| compound | theory | remark | thermochemical threshold Eth(0 K) [eV] |
|---|---|---|---|
| gas-phase dissociative electron attachment e⁻ + GaMe2(SiCl3) → GaMe2 + SiCl3⁻ | r2SCAN-D4//ωB97X-D3(BJ) | not checked against measurements | 0.22 |